PBEsol on HSE06 geometries gives a Se–Se defect pair (Se_Si–Se_Si) in Si (charge +1, spin 1/2, about D3d symmetry) (remark: probably depends on the cell's size; sensitive to the k-mesh) a spin population summed over all Se atoms of 0.04 electrons and a spin population summed over all Si atoms of 0.96 electrons.